{"formula": "(114)-oriented Cr₅B₃ surface", "sg": "I4/mcm, No. 140", "case": "no spin", "xc": "DFT (r2SCAN)", "specific surface energy [J/m²]": 3.71}
{"formula": "(101̄4)-oriented ordered SnTe₀.₅S₀.₅ surface", "sg": "R3̄m, No. 166", "xc": "r2SCAN+rVV10", "specific surface energy [J/m²]": 0.29}
{"formula": "(112̄6)-oriented Hf₃O surface", "sg": "R3̄c, No. 167", "xc": "DFT-PBEsol", "specific surface energy [J/m²]": 2.25}
{"formula": "SrMnO2", "sg": "Pna21", "case": "(010) surface", "xc": "DFT (r2SCAN)", "remark": "perhaps lowered by a distortion", "specific surface energy [J/m²]": 0.76}
{"formula": "(120)-oriented Mn₃PdF₈ surface", "sg": "P2, No. 3", "xc": "r2SCAN+U", "specific surface energy [J/m²]": 0.67}
{"formula": "(310)-oriented TaNb₃Mn₈Sn₄ surface", "sg": "Pm3̄m, No. 221", "xc": "DFT-PBEsol", "specific surface energy [J/m²]": 2.16}
{"formula": "HfPd6Ga", "sg": "P4/mmm", "case": "(100) surface", "xc": "DFT (r2SCAN)", "specific surface energy [J/m²]": 1.56}
{"formula": "L12 Fe3Ga", "sg": "Pm-3m", "case": "(221) surface", "xc": "DFT (r2SCAN)", "specific surface energy [J/m²]": 2.20}
{"formula": "(101)-oriented FeNiAs surface", "sg": "P4/nmm, No. 129", "xc": "DFT (r2SCAN)", "specific surface energy [J/m²]": 0.88}
{"formula": "(110)-oriented Cs₃SI surface", "sg": "Pnma, No. 62", "xc": "DFT (r2SCAN)", "specific surface energy [J/m²]": 0.14}
{"formula": "(202̄3)-oriented Th₂NiP₂ surface", "sg": "P6₃/mmc, No. 194", "case": "no spin", "xc": "DFT (r2SCAN)", "specific surface energy [J/m²]": 1.54}
{"formula": "(213̄0)-oriented InNb₆Te₃Se₅ surface", "sg": "P6̄, No. 174", "xc": "DFT (r2SCAN)", "specific surface energy [J/m²]": 0.75}
{"formula": "(100)-oriented Ag₂SeO₃ surface", "sg": "P2₁/c, No. 14", "xc": "DFT (r2SCAN)", "specific surface energy [J/m²]": 0.31}
{"formula": "(210)-oriented Ta₂ReSi surface", "sg": "P4₂/nbc, No. 133", "xc": "DFT (r2SCAN)", "specific surface energy [J/m²]": 2.71}
{"formula": "(111̄)-oriented CuRh(SO₄)₂ surface", "sg": "C2/m, No. 12", "xc": "DFT (r2SCAN)", "specific surface energy [J/m²]": 0.41}
{"formula": "(101̄1)-oriented LuScVFe₃ surface", "sg": "P6₃mc, No. 186", "xc": "DFT (r2SCAN)", "specific surface energy [J/m²]": 1.97}